First-principles data

DFT (r2SCAN) gives GaV$_2$C (R$\bar{3}$m) an average DOS within approximately ±0.2 eV of the Fermi level of 0.603 states/eV per atom, an average Fermi velocity of 3.287 10⁵ m/s, an intraband plasma frequency ω$_p$ (isotropic average) of 4.100 eV, a Drude ħω_p (ab-plane component) of 4.027 eV, a c-axis Drude plasma frequency of 4.241 eV and a direction-averaged ρλ of 11.80 10⁻¹⁶ Ω m².
DFT (PBEsol) predicts that Pt$_4$Ir (I4/m) has an average DOS within approximately ±0.2 eV of the Fermi level of 1.529 states/eV per atom, a G$_H$ of 101.3 GPa, a modulus of elasticity (Hill average) of 273.9 GPa, an elastic stiffness constant C$_{11}$ of 429.2 GPa, an elastic stiffness constant C$_{12}$ of 238.9 GPa and an elastic stiffness constant C$_{13}$ of 252.9 GPa.
HSE06+D3(BJ) gives P (elemental phosphorus) (P2/m) (+0.5% axial strain in the [010] direction) an average DOS within approximately ±0.2 eV of the Fermi level of 0.004 states/eV per atom, an energy difference ΔE with respect to the unstrained lattice of 0.247 meV atom⁻¹ and an applied uniaxial stress (σ > 0 for tension) of 0.874 GPa.
hybrid DFT (HSE06) gives Ni$_3$Sc$_5$ (P4/mmm) an average DOS within approximately ±0.2 eV of the Fermi level of 0.648 states/eV per atom.
DFT-LDA predicts that GaAg$_2$Ca$_3$ (Cmmm) has an average DOS within approximately ±0.2 eV of the Fermi level of 0.581 states/eV per atom.
hybrid DFT (HSE06) predicts that SiGa (Amm2) has an average DOS within approximately ±0.2 eV of the Fermi level of 0.289 states/eV per atom.
SG4 predicts that CuCo$_3$NbTa (R3m) has an average DOS within approximately ±0.2 eV of the Fermi level of 1.192 states/eV per atom.
DFT-LDA gives MnIrTe$_4$ (P2/m) an average DOS within approximately ±0.2 eV of the Fermi level of 0.561 states/eV per atom, a spin polarisation in the vicinity of the Fermi level of -16.65 % and a maximum local spin moment of 3.041 μB.
HISS+SOC gives YRh4CuGa2 (P4/mmm) an average DOS within approximately ±0.2 eV of the Fermi level of 0.273 states/eV per atom.
DFT (r2SCAN) gives B$_4$N$_3$As (P3m1) (ε$_{biax}$ = +2.4% in the (0001) plane, all other strains zero) an average DOS within approximately ±0.2 eV of the Fermi level of 0.109 states/eV per atom, an energy difference ΔE with respect to the unstrained lattice of 11.60 meV atom⁻¹ and a direction-averaged in-plane stress σ$_{ip}$ (positive for tension) of 10.47 GPa.
DFT (PBEsol) predicts that Al$_2$Cu$_4$TiHf (P$\bar{6}$m2) has an average DOS within approximately ±0.2 eV of the Fermi level of 0.373 states/eV per atom, a G$_H$ of 78.58 GPa, a modulus of elasticity (Hill average) of 199.7 GPa, an elastic stiffness constant C$_{11}$ of 254.4 GPa, an elastic stiffness constant C$_{12}$ of 103.6 GPa and an elastic stiffness constant C$_{13}$ of 78.59 GPa.
r2SCAN-L predicts that rock-salt InSe (Fm-3m) (+3% uniaxial strain along [001], other dimensions held) has an average DOS within approximately ±0.2 eV of the Fermi level of 0.493 states/eV per atom, an average Fermi velocity of 8.044 10⁵ m/s, an energy difference ΔE with respect to the unstrained lattice of 4.135 meV atom⁻¹ and an applied uniaxial stress (σ > 0 for tension) of 1.476 GPa.
DFT-LDA gives NiMn$_2$Cr (P4/mmm) (+1.5% axial strain in the [100] direction) (remark: doubtful) an average DOS within approximately ±0.2 eV of the Fermi level of 1.101 states/eV per atom, an average Fermi velocity of 1.938 10⁵ m/s, a spin polarisation in the vicinity of the Fermi level of -16.31 % and a maximum local spin moment of 2.814 μB.
OFR2 gives In$_2$Rh$_4$NbTa$_3$ (Amm2) ((010)-plane biaxial strain: -0.8%) an average DOS within approximately ±0.2 eV of the Fermi level of 0.772 states/eV per atom.
rev-vdW-DF2 predicts that Nb$_2$CuSb$_3$ (P$\bar{4}$m2) (+0.75% axial strain in the [001] direction) has an average DOS within approximately ±0.2 eV of the Fermi level of 0.605 states/eV per atom, an energy difference ΔE with respect to the unstrained lattice of 0.644 meV atom⁻¹ and an applied uniaxial stress (σ > 0 for tension) of 1.343 GPa.
WC gives Hf3VC4 (I4/mmm) an average DOS within approximately ±0.2 eV of the Fermi level of 0.363 states/eV per atom.